{"compound": "a shorted capacitor of polar (Pca21) HfO2 (001) between Ti-ended TiN(111) electrodes", "system": "8 cation planes thick, rock-salt TiN strained to fit the film, abrupt single-domain model, polarization counted from cubic fluorite, with 1/2 O removed and 1/2 F added for each outermost cation at its top interface, polarized toward the top interface", "method": "PBEsol on r²SCAN+rVV10 geometries", "remark": "not checked against measurements", "out-of-plane electric field in the film (negative if it opposes the polarization) [MV/cm]": -0.2}
{"compound": "a-Ta2O5 (4.7 OH/nm²)", "system": "surface O atom (bonded to 2 Ta, and to Al of the adsorbate; 2.5 Å below the adsorbate-free surface's top heavy atom) beside the adsorbed product of the step O-H* + O-AlMe2* → (O)2AlMe* + CH4 (earlier: AlMe3 monomer binds at O-H and loses Me as CH4), θ = 0.79 nm⁻²", "method": "r²SCAN+rVV10", "remark": "one small patch, and a learned potential made the glass; the surface is metastable, as it has a lower form; the product may have lower forms", "shortest bond length O-Ta [Å]": 1.85, "longest bond length O-Ta [Å]": 2.38, "bond length O-Al (to the adsorbate) [Å]": 1.89}
{"compound": "F/AlN(0001) at θ = 0.75 F per surface Al", "system": "surface F atom (bonded to Al; accepting an H bond from Br; 0.1 Å below the adsorbate-free surface's top heavy atom) beside intact adsorbed HBr, θ = 1.00 nm⁻²", "method": "PBEsol ΔSCF on r²SCAN+rVV10 geometries", "remark": "its lab check passed, but had no case like this; the slab has an unscreened polarization field; the slab's own field lowers the top's lines by roughly 0.55 eV against the substrate's; at best metastable, as a reacted form is lower; a bond of the surface opens", "core-level F 1s binding energy (from the vacuum level of the adsorbate-free surface, calibrated to one measured line) [eV]": 691.35}
{"compound": "Ru(0001) fully covered with fcc-site H", "system": "N atom (bonded to 2 C and Si) of intact adsorbed SiH3(NMe2), θ = 0.99 nm⁻²", "method": "PBEsol ΔSCF on r²SCAN+rVV10 geometries", "remark": "its lab check passed, but had no case like this", "core-level N 1s binding energy (from the Fermi level, calibrated to one measured line) [eV]": 398.72}
{"compound": "the aqueous cleavage of the Si-Si bond of SiH(SiH3)2-SiH3 (a cluster model of silicon) by HF", "system": "2 further explicit waters, etchant at 1 mol/L, direct path with no adduct", "method": "ωB97M-V/SMD//B3LYP-D4", "remark": "this method missed its lab check", "gas-phase electronic part of the Gibbs energy barrier at 25 °C [kJ/mol]": 121.4, "continuum solvation part of the Gibbs energy barrier at 25 °C [kJ/mol]": -39.1, "zero-point part of the Gibbs energy barrier at 25 °C [kJ/mol]": 1.9, "thermal enthalpy part of the Gibbs energy barrier at 25 °C [kJ/mol]": -1.0, "entropic (-TΔS) part of the Gibbs energy barrier at 25 °C [kJ/mol]": 51.5}
{"compound": "theta-Al2O3", "system": "substitutional Mg on the Al site neighboring substitutional Hf on the Al site, charge +1, spin 1/2, on the Al site with 6 O at a mean 1.93 Å and the Al site with 6 O at a mean 1.93 Å, about C1 symmetry, nucleus: Hf with 6 O at 1.96 to 2.16 Å, part of the defect, 4.69 Å from the atom with the most spin", "method": "HSE06", "remark": "HSE06, which gave the structure, may spread the hole too far", "net spin on the atom (in its Voronoi cell) [electrons]": 0.000}
{"compound": "a-SiO2 with 4.1 OH/nm²", "system": "reaction O-H* + O-TiI3* → (O)2TiI2* + HI (later ligand exchange; following O-H* + TiI4 → O-TiI3* + HI; the grafted Ti is bonded to one O and one OH of the surface), cell cross-section 1.45 nm² parallel to the surface", "method": "RPBE//r²SCAN+rVV10", "remark": "not checked against measurements; one patch of a glass that a learned potential made", "reaction energy (to the separated products) [eV]": -0.25, "reaction energy (to the adsorbed products, before desorption) [eV]": -0.09, "desorption energy of the gaseous product [eV]": -0.15}
{"compound": "clean (-111) face of HfO2 in the monoclinic phase", "system": "O atom (in C12H10Co2O6; bonded to C; one of 3 alike) of reacted dicobalt hexacarbonyl tert-butylacetylene (rearranged), θ = 0.76 nm⁻²", "method": "r²SCAN on r²SCAN+rVV10 geometries", "remark": "other products may be lower; less sure, as electrons probably drifted into a level that the hole pulls down", "Bader charge of O (with the core hole, counting its charge) [e]": -0.69, "adsorbate's gain of Bader electrons with the core hole (which overstates the charge transfer)": 0.22}